Mg2ScNi9 (R-3m), +2% biaxial strain in the (0001) plane, other dimensions held / GGA-PBEsol / computed band gap 0.00 eV
CIF3 (Cmc2_1), +0.75% biaxial strain in the (010) plane / HSEsol / computed direct band gap 4.714 eV
Mg2Au2Ga (Immm), +1% biaxial strain in the (010) plane / r²SCAN / computed band gap 0.00 eV
ordered Ga0.875Al0.125S (P3m1) / HSE06+D3 / computed band gap 2.30 eV
CuCo4 (I4/m) / GGA-PBEsol (remark: doubtful) / average DOS within approximately ±0.2 eV of the Fermi level 0.925 states/eV per atom / spin polarization near the Fermi level -64.60 %
ordered ZrMo1.5W0.5O8 (P1), -0.5% biaxial strain in the (001) plane / TPSS / computed band gap 3.11 eV
CF4 (C2/c), at 2 GPa / vdW-DF-C09 (remark: without LO-TO splitting) / highest phonon wavenumber at q = 0 (without LO–TO splitting) 1259 cm^-1
CsAlAsH (P3m1), +2.4% biaxial strain in the (0001) plane, other dimensions held / r²SCAN / computed direct band gap 2.018 eV
Ge3Bi2Se3Te3 (R3m) / rev-vdW-DF2 / average DOS within approximately ±0.4 eV of the Fermi level 0.178 states/eV per atom
Al3Sb2As (Cmcm), +1.2% uniaxial strain along [001] / r²SCAN / largest As–ligand distance in the first coordination shell 2.772 Å / average lateral strain -0.330 %
Ge2S3H2 (R-3), +0.75% biaxial strain in the (0001) plane / HSE06+D3 / a-axis lattice constant 9.922 Å / unit cell dimension c 21.61 Å / density 2.633 g/cm^3 / average nearest-neighbor distance 1.820 Å / minimum distance from H to its nearest neighbors 1.519 Å / largest H–ligand distance in the first coordination shell 1.527 Å
LaYBiO2 (P4/mmm) / r²SCAN / volume 21.9 Å³/atom